Q: What does LAK on r2SCAN geometries give for a Ga atom (bonded to 4 O; 3.33 Å from the defect) at an O vacancy holding two H (charge 0; as two H on metals; the missing O was bonded to 3 Ga and 1 Zn; nearest metals Ga at 1.7 Å, Ga at 2.0 Å, Ga at 2.4 Å, Zn at 2.7 Å and Ga at 3.5 Å) in In-Ga-Zn oxide (amorphous, 1:4:1 metal atomic ratio) (remark: such values missed their lab check; a learned potential made the glass)?
A: The C_Q (e²qQ/h) of ⁷¹Ga is 10.8 MHz.

Task: estimate the r²SCAN result for a Ga atom (bonded to 4 O; 3.09 Å from the defect) at an O vacancy holding two H (charge 0; as two H on metals; the missing O was bonded to 3 In and 1 Ga; nearest metals Ga at 1.9 Å, In at 2.3 Å, In at 2.4 Å, In at 2.8 Å and Zn at 3.3 Å) in amorphous InGaZnO4 of low density (5.53 g/cm³) (remark: not checked against measurements; a learned potential made the glass; includes a lasting rearrangement of the glass; with the core hole its sign may differ).
Answer: Ga 1s binding energy shift in the initial-state approximation, relative to the Ga mean in the pristine film 0.09 eV and initial-state Ga 1s core-level binding energy shift relative to the same atom in the defect-free structure -0.06 eV

Q: What does r2SCAN on HSE06 geometries give for La on Al's site next to La on Al's site in α-Al2O3 (R-3c) (charge +1, spin 1/2, about C1 symmetry, nucleus: La with 10 O at 2.11 to 3.05 Å, part of the defect, 2.64 Å from the atom with the most spin) (remark: the isotropic part lacks core polarization)?
A: The ¹³⁹La Fermi contact hyperfine coupling is -18.1 MHz and the anisotropic HF constant b of ¹³⁹La (defined by A∥ = a + 2b) is 7.79 MHz.

Q: What does ωB97M-V//ωB97X-D3(BJ) give for the gas-phase reaction of WCl6 with HN(CH3)2 to form W(N(CH3)2)Cl5 by proton transfer and HCl elimination (remark: this method missed its lab check on transition metals' reaction enthalpies)?
A: The molar Gibbs energy change on reaction at 100 °C and a pressure of 1 bar is -40.5 kJ mol⁻¹, the molar Gibbs energy change on reaction at 200 °C and a pressure of 1 bar is -39.6 kJ mol⁻¹, the molar Gibbs energy change on reaction at 300 °C and a pressure of 1 bar is -38.9 kJ mol⁻¹ and the molar Gibbs energy change on reaction at 400 °C and a pressure of 1 bar is -38.3 kJ mol⁻¹.

Q: What does ωB97X-D3(BJ) give for the reactant complex of the gas-phase protolysis SnCl2 + (CH3)3CNH2 → Sn((CH3)3CNH)Cl + HCl (singlet)?
A: The H-Cl internuclear distance for the bond formed in going from reactants to products is 2.68 Å and the H–Cl Mayer BO (bond made in the reaction) is 0.03.

Task: estimate the r2SCAN molecular dynamics result for the recoil ejection of H from the surface of clean Mo(110) surface after addition of 7.2 H/nm² (0.84 nm² slab at 0 K, outermost H launched along the outward normal, 3 bonds to substrate Mo) (remark: this method missed its lab check on differences between elements' cohesive energies; from the kinematics of one elastic head-on hit from behind, so not a sputtering threshold).
Answer: lowest helium ion kinetic energy that can impart the threshold recoil 5.03 eV, lowest neon ion kinetic energy that can impart the threshold recoil 17.8 eV, lowest argon ion kinetic energy that can impart the threshold recoil 33.7 eV, lowest krypton ion kinetic energy that can impart the threshold recoil 68.8 eV, lowest xenon ion kinetic energy that can impart the threshold recoil 107 eV and electron energy Ee required to produce the threshold recoil in a head-on elastic collision 1.48 keV

Task: estimate the HSE06//r2SCAN+rVV10 result for the reaction O(surface) + 2 HBr(g) → 2 Br(surface) + H2O(g) on initially bare rutile GeO2(110), after replacing 5.6 O per nm² by 2 Br each (1.07 nm² cell) (remark: not checked against measurements; a rebuilt layer, which a real surface needn't reach; sensitive to the slab's thickness).
Answer: coverage-averaged reaction energy, 0 → this coverage -0.93 eV and ΔEr averaged over the coverage interval starting at 3.7 nm⁻² and ending at this coverage -2.00 eV

Q: What does HSE06 ΔSCF on r2SCAN geometries give for an O atom (of a hydroxyl; neighbours Zn at 1.97 Å (which has 4 O), In at 2.14 Å (5 O), In at 2.55 Å (6 O); H at 0.974 Å; 0.97 Å from the defect) at interstitial H (charge +1; as a hydroxyl; nearest metals Zn at 2.3 Å, Ga at 2.6 Å, In at 2.6 Å, In at 2.7 Å and Ga at 2.9 Å) in In-Ga-Zn oxide (amorphous, 2:3:1 metal atomic ratio) (remark: a learned potential made the glass; without the cell's charged background, about 0.2 eV higher per unit of positive charge)?
A: The O 1s binding energy relative to the average for oxygen in the defect-free film is 1.54 eV.